According to r2SCAN, Mo (Im-3m) (in tension along [110], other stresses relaxed) (remark: not checked against measurements; in r2SCAN an instability sets in before the peak) has an engineering strain at the peak of the tensile stress–strain curve of 30 %. At the r²SCAN-D4//ωB97X-D3(BJ) level, dissociative electron attachment to gas-phase VBr₃ yielding Br⁻ and VBr₂ (remark: not checked against measurements) shows an E_th (thermochemical, 0 K) of -0.18 eV. According to HSE06 on r²SCAN geometries, an H atom (of a hydroxyl; nearest O at 0.981 and 2.02 Å; its O has Ga at 1.90 Å (which has 5 O), Zn at 1.96 Å (4 O)) at interstitial H (charge -1; as a hydroxyl; nearest metals Zn at 2.4 Å, Ga at 2.5 Å, Zn at 3.0 Å, In at 3.2 Å and Ga at 3.3 Å) in amorphous indium gallium zinc oxide with an atomic ratio of In:Ga:Zn = 4:2:3 (remark: such values missed their lab check, which had only other elements; a learned potential made the glass; it may ionize in a larger cell; metals trap two of the electrons, and in HSE06 such forms are almost never as stable as charge +1; includes a lasting rearrangement of the glass) has a ²H quadrupole coupling constant C_Q of 0.250 MHz and a η_Q of 0.08. At the TASK on r²SCAN geometries level, β-Ga2O3 (C2/m) with Y on 4.17% of the Ga sites (1.6×10²¹ cm⁻³) (periodic array of neutral dopants, site beside 6 O, at the undoped r2SCAN lattice, site symmetry m, no spin-orbit coupling) (remark: not checked against measurements) shows a ratio of doped to pristine conduction band velocity where E_F would lie with one electron per dopant, corrected for the array's zone folding of 1, a spectral weight of the unfolded conduction band at the level corresponding to one electron per dopant of 94 %, an yttrium admixture in the conduction band at the level reached if each dopant gave one electron of 0.7 % and a contribution of the replaced host atom to the conduction band before doping, at the Fermi level for one electron per dopant of 2.1 %. According to r²SCAN+rVV10, a C atom (in C9H15Pt; bonded to 3 H and Pt; 5.4 Å above the adsorbate-free surface's top heavy atom) of the adsorbed product of the step Pt(MeCp)Me3 → C9H15Pt* + H* (Pt(MeCp)Me3 dissociates at a C-H bond of the ring's methyl) on (111) surface of iridium with 25% of its fcc hollows occupied by oxygen in a 2×2 superstructure (adsorbed at an areal density of 0.98/nm²) (remark: the product may have lower forms) has a r(C-H) of 1.09 angstrom and a r(C-Pt) of 2.05 angstrom. According to PBEsol, Sn₄AuNi₂ (R3̄m) (r2SCAN-optimized geometry) has a ballistic conductance per unit area across the (0001) plane of 0.457 ×10¹⁵ S/m², a ballistic conductance per unit area across the (101̄0) plane of 0.692 ×10¹⁵ S/m², a ballistic conductance per unit area across the (112̄0) plane of 0.671 ×10¹⁵ S/m² and a ballistic conductance per unit area across the (101̄1) plane of 0.691 ×10¹⁵ S/m². At the r²SCAN+rVV10 level, Ca/Ti co-substituted wurtzite AlN with cation-site fractions of 8.33% Ca and 8.33% Ti ((0001) layer biaxially strained by -3%, one Al₄₀Ca₄Ti₄N₄₈ quasirandom cell, no configurational averaging) shows an effective number of nearest neighbors of N of 3.7 and a mean bond distance of N to its bonded neighbours of 1.880 angstrom. According to RPBE on r²SCAN geometries, vacancy-assisted Y migration in NiSi (Pnma) (substitutional on the Ni site, paired with a Ni vacancy, b < a < c setting) (remark: the same calculation in r2SCAN missed its lab check) has an activation energy of diffusion at a fixed vacancy concentration of 0.51 eV. At the r²SCAN+rVV10 level, wurtzite GaN with Li on 8.33% of the cation sites and P on 8.33% of the cation sites (stress-free, one quasi-random Ga40Li4P4N48 cell) shows an average Z*_Born(Ga) for directions perpendicular to c of 2.67 e, an average Born effective charge of Ga along the c axis of 2.79 e, an average Z*_Born(Li) for directions perpendicular to c of 0.93 e, an average Born effective charge of Li along the c axis of 1.04 e, an average Z*_Born(P) for directions perpendicular to c of 3.67 e and an average Born effective charge of P along the c axis of 3.38 e. According to DD-r²SCAN, a Sb-for-Ga substitution in ZnGaInO₄ (P2/m) (cation-ordered structure, total magnetic moment 0 μB for q = +2 and 1 μB for q = +1) (remark: one charge is never the lowest (negative U); from an extrapolated curve; such values missed their lab check) has a Franck–Condon shift d_FC in charge state +1, from the geometry of charge state +2 of 1.15 eV and a Huang–Rhys factor S for relaxation in charge state +1 from the geometry of charge state +2 of 38. At the r²SCAN+rVV10 level, the reaction N-H* + Ru(tmm)(CO)3 → N-Ru(CO)3(tmm·H)* (Ru(tmm)(CO)3 = tricarbonyl(trimethylenemethane)ruthenium) at a full inhibitor layer of butanal (bound by butanal → C4H8O*; 0.9 per nm²) on amorphous Si3N4 with 4.3 NH2 and 4.3 NH per nm² (1.16 nm² cell) (remark: not checked against measurements; from a constrained structure, not a true saddle; its edge-sharing tetrahedra may be unusually reactive; one patch of a glass that a learned potential made; the slab has a lower form; the true top may be higher) shows an E_TS relative to the separated reactants of 0.22 eV, a surface reaction barrier starting from the adsorbed state of 0.98 eV and an increase in TS energy caused by the inhibitor, relative to the uninhibited surface, each at its best site of -0.15 eV. At the one-shot HSE06 on r²SCAN+rVV10 orbitals and geometries level, a free-standing Hf₀.₅Zr₀.₅O₂ slab (parent phase: monoclinic P21/c, orientation: (010), cation layers: 7) (clean surfaces, Hf and Zr occupying alternate lattice planes) (remark: not checked against measurements) shows a surface energy γ (mean of both faces) of 1.39 J/m² and an excess energy over the monoclinic bulk crystal (space group P21/c) of 329.0 meV per cation.